Calculated properties

beta-Ga2Se3 (Cc, monoclinic), Va(Ga) (q = 0) defect (site 2 of 2), Se-rich limit, 30-atom supercell | SevenNet-l3i5 (machine-learned potential) | formation energy E_f 1.06 eV
Be12Ti (C2/m, monoclinic), Va(Be) (q = 0) defect (10-fold site), 26-atom supercell | PBEsol | density of states within about 0.4 eV of the Fermi energy 0.217 states/eV per atom
Be2Zn3Se2Te3 (Cm) | r²SCAN | calculated maximum gap around the Fermi energy 1.373 eV | calculated energy of the lowest unoccupied state relative to the highest occupied state 1.373 eV
(100) FeNi3 surface (I4/mmm, tetragonal), film thickness 3.5 Å | EAM (force field) | surface energy γ 1.85 J m-2